First-principles data

(2×1)-reconstructed Si(100) surface with each dimer atom capped by a single H, band of the antisymmetric deformation of CH3 bonded to C (2 modes per cell) at the reacting site after the step Si-H* + Hf(NEtMe)4 → Si-NEtMe* + HfH(NEtMe)3, supercell cross-section 1.2 nm²
functional: rev-vdW-DF2
remark: the product may have lower forms
harmonic wavenumber (intensity-weighted mean): 1438 cm-1

amorphous SiO2 with 4.1 OH per nm², band of the C-C stretch of CH bonded to two C (mixed with the bend of CH bonded to two C; the highest in wavenumber of 4 such; 2 modes per cell) at the reacting site after the step O-H* + SiPh(OMe)3 → O-SiPh(OMe)2* + MeOH, 1.5 nm² cell
functional: DFT-PBEsol
remark: such values missed their lab check in r2SCAN+rVV10; one small patch, and a learned potential made the glass; the product may have lower forms
harmonic wavenumber (intensity-weighted mean): 1593 cm-1

(0001) face of beta-Si₃N₄ carrying 6.0 NH₂ sites and 6.0 NH sites per nm², band of the N-H stretch of weakly hydrogen-bonded NH bonded to two Si (one mode per cell) at the reacting site after the step N-H* + SiH2I2 → N-SiH2I* + HI, supercell cross-section 1.5 nm²
functional: rev-vdW-DF2
remark: such values missed their lab check in r2SCAN+rVV10; the product may have lower forms
harmonic wavenumber: 3355 cm-1